First-principles data

MgAl$_{2}$O$_{4}$ glass, reaction Mg-O + HF → Mg-F + H-O of one molecule with one Mg-O bond, attack at Mg in 6-fold O coordination, breaking a typical 2.32 Å bond to O, which has 2 Al and 2 Mg nearest neighbors and bond angles of 84°, 91° and 134° with that bond
functional: PBE0-D3(BJ) on r2SCAN+rVV10 geometries
remark: a learned potential made the glass; the molecule falls apart with no barrier
calculated gap of the cell at Γ (in the product): 5.92 eV

reaction SiH$_{3}$Cl* → SiH$_{3}$* + Cl* on Si-terminated Mo$_{3}$Si(110) precovered with 8.9 Cl per nm², supercell area of 1.35 nm²
functional: harmonic transition-state theory on rev-vdW-DF2
remark: this method missed its lab check on clean surfaces' barriers; the layer rearranges into a higher form than its reference, and a lower one may exist; the saddle has no imaginary mode on a rigid slab; DFT didn't follow the whole path
log10 of the backward rate constant in s⁻¹ (300 °C, per site at unit coverages): 4.0

gaseous CoCp(CO)(py)⁻, doublet, anion of: carbonyl(cyclopentadienyl)(pyridine)cobalt
functional: B2GP-PLYP-D3(BJ)//ωB97X-D3(BJ)
electronic energy of the quartet relative to the doublet: 0.15 eV

Si(111), each top Si atom capped by one F, after adsorption of 3.5 F nm⁻², removal of one surface atom as SiF2(g), 1.15 nm² supercell
functional: r2SCAN+rVV10
remark: not checked against measurements; a rebuilt layer, which a real surface needn't reach; an upper bound
removal energy (at the easiest site found, with any ligands taken from the surface): 2.36 eV